First-principles data

[r²SCAN molecular dynamics] hydroxylated wurtzite ZnO(0001), with 5.6 bridging OH per nm², recoil ejection of OH from the surface, kick along the outward normal to the group OH as a whole, which has 3 O-Zn bonds to the surface and whose O lies 0.96 Å below the highest atom, 1.08 nm² cell at 0 K, one trajectory after a recoil of 4.499 eV: magnetic moment summed over the atomic spheres of the OH at 7.74 fs = 0.00 μB, magnetic moment summed over the atomic spheres of the OH at 16.45 fs = 0.00 μB, magnetic moment summed over the atomic spheres of the OH at 25.45 fs = 0.00 μB, magnetic moment summed over the atomic spheres of the OH at 37.45 fs = 0.00 μB, magnetic moment summed over the atomic spheres of the OH at 50.95 fs = 0.34 μB